With RPBE at r²SCAN's lattice, we obtain for the P–Be complex (P_Si–Be_Si) in 4H-SiC (4H host, defect with charge -1 and Cs point-group symmetry) a mean P–C distance (defect P to 3 C neighbours) of 1.811 Å.